First-principles data

compound; space group; method; electric field gradient Vzz at Y [×10²¹ V/m²]; EFG asymmetry parameter η at the Y site; electric field gradient Vzz at Ti [×10²¹ V/m²]; EFG asymmetry parameter η at the Ti site; magnitude of CQ(Ti) [MHz]; highest-frequency Ti NQR line [MHz]
Si2 Ta1 Ti1 Y2; P-4m2; DFT-r2SCAN; -3.77; 0.02; 1.98; 0.00; 11.8; 2.53